Computed values

We ran r2SCAN meta-GGA on WPd2Cu (R3m) and found that its Bader volume averaged over W sites is 14.4 Å3, its Bader volume averaged over Pd sites is 15.4 Å3 and its Bader volume averaged over Cu sites is 12.4 Å3. We ran r2SCAN meta-GGA on Nb2MnRh9 (P4/mmm) and found that its Bader volume averaged over Nb sites is 11.8 Å3, its Bader volume averaged over Mn sites is 10.2 Å3 and its Bader volume averaged over Rh sites is 15.2 Å3.